potassium thallium vanadium chloride (K2TlVCl6) (P-1, no. 2) | r²SCAN+U+rVV10 | magnetic moment per atom: 0.0 μB/atom
Ag3RuBr6Cl2 (C2/m, no. 12) | r²SCAN+rVV10 | magnetic moment per atom: 0.0 μB/atom